Computed values

| crystal | system | theory | nearest-neighbour C–S distance, charge state +4 [Å] | nearest-neighbour C–S distance, charge state +3 [Å] | nearest-neighbour C–S distance, charge state 0 [Å] | nearest-neighbour C–S distance, charge state -1 [Å] | nearest-neighbour C–S distance, charge state -2 [Å] |
|---|---|---|---|---|---|---|---|
| B1 PbS | carbon interstitial | HSE06 | 1.71 | 1.77 | 1.67 | 1.70 | 1.74 |